Calculated properties

Sb diffusion in bulk fcc Cu was studied in RPBE (remark: the same calculation in r2SCAN missed its lab check), where its E$_{m}$ of the Sb–vacancy complex on Cu sites equals 0.76 eV. wurtzite AlN alloyed with Mg and Zr at 8.33% and 8.33% of the cation sites, respectively (relaxed lattice parameters and positions (zero stress), one Al$_{40}$Mg$_{4}$Zr$_{4}$N$_{48}$ SQS, no configurational averaging) was studied in DFT (LDA) (remark: not checked against measurements), where its cell parameter a equals 3.158 Å and its c-axis lattice parameter equals 4.965 Å. Within r2SCAN+rVV10, platinum cluster (n = 5) on a monolayer MoS$_{2}$ support (most stable configuration found, no reaction with the surface) (remark: this method missed its lab check) is found to have a binding energy per atom relative to isolated adatoms (positive = bound) of 0.97 eV, a detachment energy of one atom to an isolated adatom of 1.16 eV, an energy per atom relative to the bulk metal of 2.04 eV, a binding energy per atom relative to free atoms (positive = bound) of 4.07 eV and a fragmentation energy into adsorbed clusters of 3 and 2 atoms of 2.86 eV. hafnium-alloyed rutile TiO$_{2}$ containing 1 Hf in place of Ti per 8 formula units ((110) film coherently strained to SnO$_{2}$, space group Cm, axes of the ideal rutile cell with a ≤ b) was studied in PBEsol on r2SCAN+rVV10 geometries (remark: this method missed its lab check; functionals give different space groups; for one orientation of the dopants), where its optical dielectric constant along the a axis equals 6.40, its clamped-ion permittivity along the b axis equals 6.40 and its clamped-ion dielectric constant in the c direction equals 7.12. Au on Ga's site in zinc-blende GaP (space group F-43m) (net spin 2 μB at charge 0 and 1 μB at charge -1) was studied in DD-r2SCAN (remark: the spin is unsure; from an extrapolated curve; such barriers missed their lab check, and real ones can be far lower), where its ΔE$_{b}$ for hole capture, q = -1 (classical, from potential energy curves along the configuration coordinate) equals 0.46 eV. Sb-doped 4H-SiC (P6₃mc, 1.56% of Si sites substituted, 7.6×10²⁰ cm⁻³) (periodically repeated neutral dopants, h site coordinated by 4 C, r2SCAN lattice constants of the pristine host, site symmetry 3m, no SOC) was studied in TASK on r2SCAN geometries (remark: the same calculation in HSE06 missed its lab check; another form is close in energy, and other methods may prefer it), where its theoretical bandgap shift upon doping, measured between the host-like band edges equals -0.041 eV. a single gas-phase pair of neutral Ga and Sn atoms (lowest potential curve found, separated-atom asymptote set to zero) was studied in scalar-relativistic MP2 (remark: not checked against measurements), where its potential energy of interaction with the atoms 1.4 Å apart equals 27.17 eV, its potential energy of interaction with the atoms 1.5 Å apart equals 17.30 eV, its potential energy of interaction with the atoms 1.6 Å apart equals 10.90 eV, its potential energy of interaction with the atoms 1.8 Å apart equals 3.583 eV, its potential energy of interaction with the atoms 2 Å apart equals 0.407 eV and its potential energy of interaction with the atoms 2.2 Å apart equals -1.233 eV. Within LDA + Kubo-Greenwood on PBEsol geometries, carbon atoms randomly occupying silicon lattice sites in Si2 Ti1 (space group Fddd, #70) (6.2 defects per 100 lattice sites, i.e. 9% of the Si sublattice, static lattice, directionally averaged) (remark: not checked against measurements) is found to have a ρ$_{res}$ of 59.2 micro-ohm cm and a residual resistivity per unit defect concentration of 9.6 μΩ cm per % of sites. Within ωB97X-D3(BJ), the gas-phase abstraction Ru(EtCp)2 + H → Ru(cyclo[C(CHCH3)CHCHCHCH])(EtCp) + H2 is found to have an activation entropy at 298 K and 1 bar relative to the separated reactants on the doublet surface of -95.6 J/(mol K) and a ΔE$_{ZPE}$ (doublet TS minus separated reactants) of -6.4 kJ mol⁻¹. Within LAK on r2SCAN geometries, an O atom (bonded to 2 In and 2 Zn; 2.91 Å from the defect) at interstitial H (charge -1; as a hydroxyl; nearest metals Zn at 2.3 Å, Zn at 2.3 Å, Ga at 2.5 Å, Ga at 2.8 Å and In at 3.0 Å) in amorphous mixed oxide of indium, gallium and zinc in the atomic proportions 1:1:2 (remark: such values missed their lab check; a learned potential made the glass; metals trap two of the electrons, and in HSE06 such forms are almost never as stable as charge +1) is found to have an oxygen-17 quadrupolar coupling C_Q of -0.94 MHz. One impact of a neutral 25 eV Ne atom on HfO$_{2}$(-111) (monoclinic, clean surface) (incident along the normal, aimed at a point 0.1 Å from the highest Hf atom, on a line that passes 1.69 Å from O at the top and 0.10 Å from Hf 0.9 Å below the top, slab at 0 K, depths below the host's highest atom, negative above it) was studied in r2SCAN molecular dynamics (remark: one trajectory, not a mean), where its ΔPE at 27.3 fs equals 1.48 eV, its ΔPE at 32.5 fs equals 1.69 eV, its ΔPE at 37.7 fs equals 2.27 eV, its ΔPE at 80.3 fs equals 5.52 eV and its ΔPE at 122.3 fs equals 6.09 eV. The etch step (*CH2)SiF2(CH3) + HF(g) + NH3(g) → *CH3 + NH3(g) + SiF3(CH3)(g) (HF breaking the last Si-C back bond, with NH3 as the proton's relay) on α-cristobalite SiO2(101) with 4.9 single silanols per nm² (1.63 nm² cell) was studied in r2SCAN+rVV10 (remark: the saddle covers only a later part of the step; charges from the smooth valence density), where its Bader charge of the reacting C atom at the transition state equals -1.18 e, its Bader charge of the reacting Si atom at the transition state equals 3.07 e, its Bader charge of the reacting F atom at the transition state equals -0.87 e and its Bader charge of the reacting N atom at the transition state equals -1.31 e.